First-principles data

With a dielectric-dependent hybrid + spin-orbit coupling, we obtain for the BaZrO3/LaInO3 interface on a (001) BaZrO3 substrate a valence-band offset (BaZrO3 minus LaInO3) of -0.288 eV, a calculated E_g(BaZrO3) of 5.16 eV and a calculated E_g(LaInO3) of 4.64 eV.

Calculations on bct In(110) on rhombohedral Ti8C5(01-15) with r²SCAN+rVV10 yield an interfacial work of separation of 2.60 J/m2, a shortest distance across the interface of 2.35 Å and a contact potential difference Φ(In) − Φ(Ti8C5) of 0.285 eV.